Crystal & Space group & Case & Theory & Remark & Result \\
\hline
orthoferrite SmFeO$_3$ & - & for T = 600 K & r2SCAN+U & - & lattice thermal conductivity 3.2 W/(m K); isotopically pure lattice thermal conductivity 3.2 W/(m K); lattice thermal conductivity in 100 nm grains 2.5 W/(m K); lattice thermal diffusivity 0.95 mm²/s; isochoric heat capacity 3.34 MJ/(m³ K); heat capacity weighted anharmonic linewidth percent of frequency 5.3 \\
TeSeF & P-1 & at 300 K & r2SCAN+rVV10 & metallic, and in good metals electrons carry most of the heat; the lattice part leaves out scattering by electrons, so may be too high & lattice thermal conductivity (a) 5.7 W/(m K); lattice thermal conductivity (b) 1.7 W/(m K); lattice thermal conductivity (c) 1.6 W/(m K) \\
monoclinic CrPS$_4$ & C2/m & for T = 300 K & r2SCAN+rVV10 & - & lattice thermal conductivity (a) 18 W/(m K); lattice thermal conductivity (b) 12 W/(m K); lattice thermal conductivity (c) 1.9 W/(m K) \\
CaAl2Se4 & Cccm & at 300 K & r2SCAN+rVV10 & - & lattice thermal conductivity (a) 3.9 W/(m K); lattice thermal conductivity (b) 1.5 W/(m K); lattice thermal conductivity (c) 1.6 W/(m K) \\